PBEsol (partly with r2SCAN force constants) + T-matrix gives a substitutional In impurity at the Ga site (In_Ga) in monoclinic Ga2O3 (uncharged, at the octahedral gallium position) (remark: not checked against measurements) a lowest resonant phonon-scattering frequency (sharp or broad, from the scattering phase shifts) of 3.0 THz.
r2SCAN + T-matrix gives a substitutional Cl impurity at the Sb site (Cl_Sb) in AlSb (F-43m, No. 216) (charge-neutral defect, Cl relaxed from the lattice site to an interstitial-like position next to a vacancy) (remark: not checked against measurements) a lowest resonant phonon-scattering frequency (sharp or broad, from the scattering phase shifts) of 3.1 THz.
r2SCAN + T-matrix predicts that a substitutional Cr impurity at the Si site (Cr_Si) in β-N4Si3 (P63/m, No. 176) (charge q = 0, 2S = 2) (remark: not checked against measurements; leaves out scattering by the defect's spin or reorientation; this method makes the pure crystal's conductivity far too high) has a lowest resonant phonon-scattering frequency (sharp or broad, from the scattering phase shifts) of 5.4 THz.
HSE06 (partly with r2SCAN force constants) + T-matrix gives a substitutional Cl impurity at the P site (Cl_P) in cubic GaP (charge state +2) (remark: not checked against measurements; the defect's scattering is probably a little low; a charged defect's resonance can depend on the cell's size) a lowest resonant phonon-scattering frequency (sharp or broad, from the scattering phase shifts) of 2.2 THz.
HSE06 (partly with r2SCAN force constants) + T-matrix gives a substitutional Sc impurity at the C site (Sc_C) in 4H-CSi (4H polytype, hexagonal C site, charge state +1, Sc relaxed off-center, resembling a vacancy-interstitial pair) (remark: not checked against measurements; the defect's scattering is probably a little low; a charged defect's resonance can depend on the cell's size; from a small supercell, whose images affect the defect strongly) a lowest resonant phonon-scattering frequency (sharp or broad, from the scattering phase shifts) of 6.1 THz.
HSE06 (partly with r2SCAN force constants) + T-matrix gives a substitutional Mn impurity at the Mg site (Mn_Mg) in rock-salt MgO (defect charge +2, spin magnetic moment 3 μ_B) (remark: not checked against measurements; the defect's scattering is probably a little low; a charged defect's resonance can depend on the cell's size; leaves out scattering by the defect's spin or reorientation) a lowest resonant phonon-scattering frequency (sharp or broad, from the scattering phase shifts) of 11 THz.
HSE06 (partly with r2SCAN force constants) + T-matrix gives Cd on Ga's site in zinc-blende GaAs (F-43m) (charge -1) (remark: not checked against measurements; the defect's scattering is probably a little low; a charged defect's resonance can depend on the cell's size) a lowest resonant phonon-scattering frequency (sharp or broad, from the scattering phase shifts) of 1.8 THz.
r2SCAN + T-matrix gives Cu on Al's site in zinc-blende AlP (F-43m) (charge -2) (remark: not checked against measurements; the defect's scattering is probably a little low; a charged defect's resonance can depend on the cell's size) a lowest resonant phonon-scattering frequency (sharp or broad, from the scattering phase shifts) of 3.0 THz.
HSE06 (partly with r2SCAN force constants) + T-matrix predicts that Sr on Al's site in wurtzite AlN (P63mc) (charge -1) (remark: not checked against measurements; the defect's scattering is probably a little low; a charged defect's resonance can depend on the cell's size) has a lowest resonant phonon-scattering frequency (sharp or broad, from the scattering phase shifts) of 3.2 THz.
r2SCAN + T-matrix gives a substitutional As impurity at the O site (As_O) in α-Al2O3 (charge-neutral, 1 unpaired spin) (remark: not checked against measurements; leaves out scattering by the defect's spin or reorientation) a lowest resonant phonon-scattering frequency (sharp or broad, from the scattering phase shifts) of 3.4 THz.
PBEsol (partly with r2SCAN force constants) + T-matrix predicts that Al at an interstitial site (Al_i) in zinc-blende InP (F-43m, No. 216) (q = +2, 1 unpaired spin) (remark: not checked against measurements; the defect's scattering is probably a little low; a charged defect's resonance can depend on the cell's size; leaves out scattering by the defect's spin or reorientation) has a lowest resonant phonon-scattering frequency (sharp or broad, from the scattering phase shifts) of 2.2 THz.
PBEsol (partly with r2SCAN force constants) + T-matrix predicts that a substitutional Sn impurity at the B site (Sn_B) in cubic AsB (F-43m, No. 216) (charge state +1) (remark: not checked against measurements; from a small supercell, whose images affect the defect strongly) has a lowest resonant phonon-scattering frequency (sharp or broad, from the scattering phase shifts) of 2.8 THz.